compound	space group	case	method	result	lab value
GeS2	Pbam	gap: HSE06, wavelength: 589, thickness: 500	r²SCAN with independent particles and HSE06's gap	spread of the absorption onset energy E_onset between polarisations 0.81 eV; absorption coefficient at 589 nm 0.00 per μm; theoretical maximum solar cell efficiency for a film 500 nm thick 6.7 %; high-frequency dielectric constant ε∞ in the independent-particle approximation 5.27	-
tetragonal Li₂CuAlAs₂	P4̄m2	gap: HSE06, wavelength: 589, thickness: 500	r²SCAN with independent particles and HSE06's gap	spread of the absorption onset energy E_onset between polarisations 0.35 eV; absorption coefficient at 589 nm 7.23 per μm; theoretical maximum solar cell efficiency for a film 500 nm thick 26.1 %; high-frequency dielectric constant ε∞ in the independent-particle approximation 9.96	-
zinc-blende GaP	F4̄3m	gap: HSE06, wavelength: 589, thickness: 500	r²SCAN with independent particles and HSE06's gap	spread of the absorption onset energy E_onset between polarisations 0.00 eV; absorption coefficient at 589 nm 0.00 per μm; theoretical maximum solar cell efficiency for a film 500 nm thick 4.8 %; high-frequency dielectric constant ε∞ in the independent-particle approximation 8.84	electronic permittivity = 9.11 (300 K)
orthorhombic CdSnSeBr₂	Cmcm	gap: HSE06, wavelength: 589, thickness: 500	r²SCAN with independent particles and HSE06's gap	spread of the absorption onset energy E_onset between polarisations 0.24 eV; absorption coefficient at 589 nm 0.00 per μm; theoretical maximum solar cell efficiency for a film 500 nm thick 3.9 %; high-frequency dielectric constant ε∞ in the independent-particle approximation 5.72; reciprocal dispersive power 10.8	-
brannerite-type CdV2O6	C2/m	gap: HSE06, wavelength: 589, thickness: 500	r²SCAN with independent particles and HSE06's gap	spread of the absorption onset energy E_onset between polarisations 0.28 eV; absorption coefficient at 589 nm 0.00 per μm; high-frequency dielectric constant ε∞ in the independent-particle approximation 5.33; reciprocal dispersive power 15.9	-
KMoAsO6	P312	gap: G0W0, wavelength: 589, thickness: 500	r²SCAN with independent particles and G0W0's gap	spread of the absorption onset energy E_onset between polarisations 0.36 eV; absorption coefficient at 589 nm 0.00 per μm; high-frequency dielectric constant ε∞ in the independent-particle approximation 3.88; reciprocal dispersive power 20.3	-
orthorhombic Na₂SnI₄	Fmmm	gap: HSE06, wavelength: 589, thickness: 500	r²SCAN with independent particles and HSE06's gap	spread of the absorption onset energy E_onset between polarisations 0.61 eV; absorption coefficient at 589 nm 0.00 per μm; theoretical maximum solar cell efficiency for a film 500 nm thick 10.5 %; high-frequency dielectric constant ε∞ in the independent-particle approximation 4.99	-
α-Zr₂N₂S	-	gap: own, wavelength: 589, thickness: 500	r²SCAN with independent particles and r²SCAN's gap	spread of the absorption onset energy E_onset between polarisations 0.53 eV; absorption coefficient at 589 nm 0.06 per μm; theoretical maximum solar cell efficiency for a film 500 nm thick 4.8 %; high-frequency dielectric constant ε∞ in the independent-particle approximation 8.72	-
tetragonal Ba₃In₂O₆	I4/mmm	-	an independent-particle absorption spectrum (r²SCAN, shifted to G0W0's gap)	spread of the absorption onset energy E_onset between polarisations 0.01 eV; theoretical maximum solar cell efficiency for a film 500 nm thick 3.0 %; absorption coefficient at 315 nm 7.46 per μm; birefringence (λ = 315 nm) 0.058; refractive index at 315 nm 2.06; computed absorption onset offset E_onset − Eg 0.62 eV	-
orthorhombic CsPdTlAs₂	Cmcm	gap: HSE06, wavelength: 589, thickness: 500	r²SCAN+rVV10 with independent particles and HSE06's gap	spread of the absorption onset energy E_onset between polarisations 0.00 eV; high-frequency dielectric constant ε∞ in the independent-particle approximation 15.72	-
orthorhombic Na₂Ni₃S₄	Fmmm	gap: HSE06, wavelength: 589, thickness: 500	r²SCAN with independent particles and HSE06's gap	spread of the absorption onset energy E_onset between polarisations 0.19 eV; absorption coefficient at 589 nm 0.08 per μm; theoretical maximum solar cell efficiency for a film 500 nm thick 14.0 %; high-frequency dielectric constant ε∞ in the independent-particle approximation 7.12	-
Li11Si6As5Te22	C2	gap: HSE06, wavelength: 589, thickness: 30	r²SCAN+rVV10 with independent particles and HSE06's gap	spread of the absorption onset energy E_onset between polarisations 0.14 eV; absorption coefficient at 589 nm 18.38 per μm; theoretical maximum solar cell efficiency for a film 30 nm thick 16.9 %; high-frequency dielectric constant ε∞ in the independent-particle approximation 13.00	-
monoclinic NbOI₃	C2	-	r²SCAN with independent particles and HSE06's gap	spread of the absorption onset energy E_onset between polarisations 0.12 eV	-
cubic Ag₃AuTe₂	I4₁32	-	r²SCAN+rVV10 with independent particles and HSE06's gap	spread of the absorption onset energy E_onset between polarisations 0.00 eV	-
tetragonal Na₅As₂H	P4mm	gap: own, wavelength: 589, thickness: 500	PBEsol with independent particles and PBEsol's gap	spread of the absorption onset energy E_onset between polarisations 0.82 eV; absorption coefficient at 589 nm 16.62 per μm; theoretical maximum solar cell efficiency for a film 500 nm thick 4.8 %; high-frequency dielectric constant ε∞ in the independent-particle approximation 9.31	-
hexagonal ordered Ba₀.₅Sr₀.₅ThN₂	P6̄m2	gap: HSE06, wavelength: 589, thickness: 500	r²SCAN+rVV10 with independent particles and HSE06's gap	spread of the absorption onset energy E_onset between polarisations 0.22 eV; absorption coefficient at 589 nm 4.58 per μm; theoretical maximum solar cell efficiency for a film 500 nm thick 23.2 %; high-frequency dielectric constant ε∞ in the independent-particle approximation 6.92	-
B3AsSe6	Pa-3	gap: HSE06, wavelength: 589, thickness: 500	r²SCAN with independent particles and HSE06's gap	spread of the absorption onset energy E_onset between polarisations 0.00 eV; absorption coefficient at 589 nm 0.00 per μm; high-frequency dielectric constant ε∞ in the independent-particle approximation 4.83; reciprocal dispersive power 10.6	-